r2SCAN meta-GGA predicts that monoclinic As1 Cl1 Ge2 S2 Sn2 in Pm, no. 6 (remark: doubtful: it includes the strain energy of another functional's geometry) has an energy of mixing from Sn4AsS2Cl and Ge4AsS2Cl in the Pm structure of 3.606 meV/atom.
PET-MAD-S 1.6 (machine-learned potential) predicts that monoclinic As1 Cl1 Ge1 S2 Sn3 in Pm, no. 6 (remark: doubtful: it includes the strain energy of another functional's geometry) has an energy of mixing from Sn4AsS2Cl and Ge4AsS2Cl in the Pm structure of -26.94 meV/atom.
PET-MAD-S 1.6 (machine-learned potential) predicts that SnGe3AsS2Cl in Pm (remark: doubtful: it includes the strain energy of another functional's geometry) has an energy of mixing from Sn4AsS2Cl and Ge4AsS2Cl in the Pm structure of 40.69 meV/atom.